DFT results

SnPbSeTe (space group R3m), under 1 GPa pressure | PET-OMAD-S (machine-learned potential) | mean atomic volume 29.1 Å^3/atom
ordered In0.5Ga1.5O3 (space group Cm), -3% strain applied along the [100] axis | PBE | CBM effective mass 0.20 m_0
Na5LiF6 (sodium lithium fluoride) (space group C2/m), -0.5% strain applied along the [100] axis | PET-MAD-S 1.6 (machine-learned potential) | energy relative to the unstrained structure 0.073 meV/atom | uniaxial normal stress (compression negative) -0.406 GPa
HfTi3VN5 (hafnium titanium vanadium nitride) (space group R3m) | SevenNet-l3i5 (machine-learned potential) | C44 133.6 GPa